Computed values

- Ta2NbTe6 (C2/m): PBEsol (remark: without LO-TO splitting) highest phonon wavenumber at q = 0 (without LO–TO splitting) 247 cm⁻¹
- Zr4TiCN4 (Immm): PET-OMAD-S (machine-learned potential) formation energy -1.76 eV per atom